Simulation summary

formula	symmetry	system	theory	remark	electron affinity [eV]	experiment
(21-30)-oriented 10H-zinc sulfide surface	-	ZnS (out of Zn3S3) termination above half a layer of Zn4S4, Zn2S2 (out of Zn3S3) and Zn3S3, from the bulk band edges	DFT-r2SCAN	-	3.62	ZnS (phase not stated): electron affinity = 3.9 eV (300 K)
(10-11)-oriented CsNdTe2 surface	R-3m	half a layer of Cs termination above Te, from the bulk band edges	DFT-HSE06	4f levels left out	2.52	-
Sr2TiMoO6	C2/m	(110) surface, ending in Ti over O, from the bulk band edges	r²SCAN+U	-	3.91	-
SrRuO3 (SRO)	P2_1/m	(001) slab, O termination above Sr, from the bulk band edges	DFT-HSE06	-	3.52	-
(1-11)-oriented La2MgMoO6 surface	P-1	2 O termination above O, from the bulk band edges	DFT-HSE06	-	2.89	-
(011)-oriented KPr(SO4)2 surface	P-1	K termination above O, from the bulk band edges	DFT-r2SCAN	4f levels left out	0.17	-
(111)-oriented LuCu2O4 surface	C2/c	Cu termination above O, from the bulk band edges	DFT-r2SCAN	-	4.59	-
InGeTe3	P-31m	(10-13) surface, ending in Te over Te, half a plane of Ge, Te, In, Te and Te, from the bulk band edges	r²SCAN+rVV10	-	4.71	-
Ag5Hg4P8Cl5	C2/m	(001) surface, ending in half a plane of Ag over 2 Cl, from the bulk band edges	DFT-r2SCAN	-	4.90	-
(100)-oriented BaGd2PdO5 surface	P4/mbm	Gd termination above 2 O, from the bulk band edges	DFT-r2SCAN	-	1.45	-
CaSnO3 (calcium stannate)	Imma	(121) slab, 2 O termination above O, from the bulk band edges	DFT-r2SCAN	-	3.80	-
(21-1)-oriented Gd3Y13O24 surface	C2	3 O termination above 3 O, 3 O, 3 O and GdY5, from the bulk band edges	DFT-HSE06	-	1.27	-
RuGa3	P42/mnm	(001) surface, ending in RuGa over Ga, from the bulk band edges	DFT-r2SCAN	-	4.11	-
Zn2SnO4 (zinc orthostannate)	Cmmm	(111) slab, 2 O termination above Zn, from the bulk band edges	DFT-r2SCAN	-	5.11	Zn2SnO4 (Fd-3m): electron affinity = 4.1 eV
RbCdBr3 (rubidium cadmium bromide)	Pnma	(001) slab, Br termination above Cd, from the bulk band edges	r²SCAN+rVV10	-	3.82	-
(001)-oriented Ag2HgGeTe2S2 surface	C2	half a layer of Hg termination above Te, from the bulk band edges	DFT-HSE06	-	4.59	-
(111)-oriented vacancy-ordered double perovskite cesium hexachloroplatinate surface	-	Cs termination above 3 Cl, from the bulk band edges	r²SCAN+rVV10	-	4.56	-
Co2FeO4 (iron cobaltite)	Imma	(110) slab, half a layer of Co termination above CoFeO4, from the bulk band edges	r²SCAN+U	-	3.71	-
(101)-oriented Bi2Cu2O2TeS surface	P4mm	Te termination above O, from the bulk band edges	DFT-HSE06	-	4.65	-
(001)-oriented CuCd2InS4 surface	I-42m	half a layer of Cd termination above 2 S, from the bulk band edges	DFT-HSE06	-	3.92	-
Ba2NiF6	I4/mmm	(103) surface, ending in half a plane of F over F and F, from the bulk band edges	r²SCAN+U	-	2.45	-
(101)-oriented ordered In0.5Ga0.5N surface	I-42d	half a layer of N termination above In, from the bulk band edges	DFT-HSE06	-	3.44	-
GdNbO4	I41/a	(101) surface, ending in GdO over O, from the bulk band edges	DFT-HSE06	-	0.96	-
(101)-oriented ordered ZnSn0.5Ge0.5N2 surface	I-4	half a layer of Zn termination above N and Sn, from the bulk band edges	DFT-HSE06	-	3.88	-